DFT results

La2O3(0001) (P-3m1) on an Ag2O(100) (Pn-3m) substrate / r2SCAN+rVV10 / ideal work of separation: 1.00 J m⁻² / shortest film–substrate distance: 2.13 Å / interfacial dipole shift: 0.181 eV
ScGe2(021) (Cmcm) on a PdCoO2(0001) (R-3m) substrate / r2SCAN+rVV10 / ideal work of separation: 4.39 J m⁻² / shortest film–substrate distance: 2.26 Å / contact potential difference (CPD): 0.204 eV
I4/mcm W5Si3(101) on P63/mmc Ru(0001) / r2SCAN+rVV10 / ideal work of separation: 5.24 J m⁻² / shortest film–substrate distance: 2.43 Å / contact potential difference (CPD): -0.327 eV
MgO(100) (Fm-3m) on a MgBe2N2(0001) (P-3m1) substrate, coincidence cell 2 / r2SCAN+rVV10 / ideal work of separation: 0.584 J m⁻² / shortest film–substrate distance: 1.79 Å / interfacial dipole shift: -1.41 eV
P-6m2 NbN(10-11) on R-3m Bi2Te2Se(0001) / r2SCAN+rVV10 (remark: this method failed a lab check: work of separation) / ideal work of separation: 1.51 J m⁻²
Nd(0001) (P6_3/mmc) on a Ta2Ni(110) (I4/mcm) substrate / r2SCAN+rVV10 / ideal work of separation: 3.36 J m⁻² / shortest film–substrate distance: 2.90 Å / contact potential difference (CPD): -0.615 eV
YRh2(111) (Fd-3m) on an Au(111) (Fm-3m) substrate, coincidence cell 2 / r2SCAN+rVV10 / ideal work of separation: 3.24 J m⁻² / shortest film–substrate distance: 2.73 Å / contact potential difference (CPD): -1.60 eV
Ag(100) (Fm-3m) on a CsH(100) (Fm-3m) substrate / r2SCAN+rVV10 (remark: this method failed a lab check: work of separation) / ideal work of separation: 0.516 J m⁻²
BP(110) (F-43m) on a CdTe(110) (F-43m) substrate / r2SCAN+rVV10 / ideal work of separation: 0.756 J m⁻² / shortest film–substrate distance: 2.39 Å / interfacial dipole shift: 0.934 eV
Cu3Al(100) (Pmmn) on a ScAs(100) (Fm-3m) substrate / r2SCAN+rVV10 / ideal work of separation: 1.62 J m⁻² / shortest film–substrate distance: 2.39 Å / contact potential difference (CPD): 0.617 eV
P63mc AlN(10-10) on P42/mnm MgF2(110) / r2SCAN+rVV10 / ideal work of separation: 1.60 J m⁻² / shortest film–substrate distance: 1.79 Å / interfacial dipole shift: -0.446 eV
two-layer AgAlP2Se6 slab / r2SCAN+rVV10 (remark: this method failed a lab check: work of separation) / W_sep: 0.253 J m⁻²
P63/mmc C(0001) on Fm-3m CeO2(111) / r2SCAN+rVV10 (remark: this method failed a lab check: work of separation) / ideal work of separation: 0.366 J m⁻²
TiN(100) (Fm-3m) on an AgAlO2(10-10) (P6_3/mmc) substrate / r2SCAN+rVV10 (remark: this method failed a lab check: work of separation) / ideal work of separation: 1.48 J m⁻²
VB(001) (Cmcm) on an AuSn(10-10) (P6_3/mmc) substrate / r2SCAN+rVV10 / ideal work of separation: 2.45 J m⁻² / shortest film–substrate distance: 2.14 Å / contact potential difference (CPD): -0.308 eV
RuAl2(001) (Fddd) on a BaGeF6(11-20) (R-3m) substrate / r2SCAN+rVV10 / ideal work of separation: 0.410 J m⁻² / shortest film–substrate distance: 2.39 Å / interfacial dipole shift: 0.467 eV
LaBi(100) (Fm-3m) on a VH2(111) (Fm-3m) substrate / r2SCAN+rVV10 / ideal work of separation: 1.04 J m⁻² / shortest film–substrate distance: 2.35 Å / contact potential difference (CPD): -0.702 eV
NiAl(110) (Pm-3m) on a Th(110) (Fm-3m) substrate / r2SCAN+rVV10 / ideal work of separation: 2.34 J m⁻² / shortest film–substrate distance: 2.60 Å / contact potential difference (CPD): 1.76 eV
ZnGeP2(110) (I-42d) on a DyNiSb(110) (F-43m) substrate / r2SCAN+rVV10 / ideal work of separation: 1.56 J m⁻² / shortest film–substrate distance: 2.27 Å / interfacial dipole shift: 1.37 eV
ScSe(100) (Fm-3m) on a TiN(100) (Fm-3m) substrate / r2SCAN+rVV10 / ideal work of separation: 0.791 J m⁻² / shortest film–substrate distance: 2.23 Å / contact potential difference (CPD): 0.443 eV
P21/m ZrTe3(001) on Fm-3m TiC(100) / r2SCAN+rVV10 / ideal work of separation: 0.554 J m⁻² / shortest film–substrate distance: 3.11 Å / contact potential difference (CPD): 0.251 eV
Ti2GaN(10-11) (P6_3/mmc) on a Cu2CdSiTe4(001) (I-42m) substrate / r2SCAN+rVV10 (remark: this method failed a lab check: work of separation) / ideal work of separation: 1.14 J m⁻²
CuSbS2(001) (Pnma) on a Ga2O3(100) (C2/m) substrate / r2SCAN+rVV10 / ideal work of separation: 0.409 J m⁻² / shortest film–substrate distance: 2.86 Å / interfacial dipole shift: -0.380 eV
Zr9S2(101) (I4_1/amd) on a CaMg2Sb2(0001) (P-3m1) substrate / r2SCAN+rVV10 (remark: this method failed a lab check: work of separation) / ideal work of separation: 1.80 J m⁻²
K2Se3(010) (Cmc2_1) on a BaSe(100) (Fm-3m) substrate / r2SCAN+rVV10 / ideal work of separation: 0.394 J m⁻² / shortest film–substrate distance: 3.37 Å / interfacial dipole shift: -0.737 eV
NiS(11-20) (R3m) on a Cu(111) (Fm-3m) substrate, coincidence cell 4 / r2SCAN+rVV10 / ideal work of separation: 2.03 J m⁻² / shortest film–substrate distance: 2.23 Å / contact potential difference (CPD): 0.718 eV
CdBr2(0001) (P6_3mc) [4H polytype] on a CuGaSe2(101) (I-42d) substrate / r2SCAN+rVV10 / ideal work of separation: 0.179 J m⁻² / shortest film–substrate distance: 3.50 Å / interfacial dipole shift: -0.0314 eV
Al(110) (Fm-3m) on a Pr2O2Te(103) (I4/mmm) substrate / r2SCAN+rVV10 (remark: this method failed a lab check: work of separation) / ideal work of separation: 0.973 J m⁻²
InGaO3(11-20) (P6_3/mmc) on a BaSnO3(110) (Pm-3m) substrate, coincidence cell 2 / r2SCAN+rVV10 / ideal work of separation: 1.82 J m⁻² / shortest film–substrate distance: 1.88 Å / interfacial dipole shift: -0.473 eV
R-3m RbLaS2(10-11) on Fd-3m Si(100), fit 3 / r2SCAN+rVV10 / ideal work of separation: 1.09 J m⁻² / shortest film–substrate distance: 2.15 Å / interfacial dipole shift: -1.99 eV
NbIr(101) (P4/mmm) on a Sr2Sn(100) (Pnma) substrate / r2SCAN+rVV10 (remark: this method failed a lab check: work of separation) / ideal work of separation: 1.70 J m⁻²
LaCuOSe(102) (P4/nmm) on a BaO(100) (Fm-3m) substrate / r2SCAN+rVV10 / ideal work of separation: 0.919 J m⁻² / shortest film–substrate distance: 2.02 Å / interfacial dipole shift: 1.93 eV